Crystal  System  Theory  Remark  Energy per unit length of a shear soliton (FK model) [eV/nm]  Tensile domain wall energy γ_DW from the Frenkel-Kontorova model [eV/nm]  Tensile domain wall width (Frenkel-Kontorova model) [nm]
parallel bilayer MoSe₂ on the sliding pathway with initial state AbA BcB and final state AbA CaC  bottom-up stacking notation, uppercase anions  r2SCAN+rVV10  not checked against measurements  0.870  1.404  6.55
antiparallel-stacked ZrSe₂ bilayer (interlayer sliding, AbC AcB → AbC BaC)  bottom-up stacking notation, uppercase anions  rev-vdW-DF2  not checked against measurements; sensitive to the choice of valence shells  0.618  0.970  6.83
bilayer α-In₂Se₃ with oppositely polarized layers (tetrahedral sides outward) sliding from AbBcA BaCcB into AbBcA CbAaC registry  bottom-up stacking notation, uppercase anions  r2SCAN+rVV10  not checked against measurements; a layer's own planes slip at some shifts, so it may keep its form only by symmetry  0.706  1.287  6.41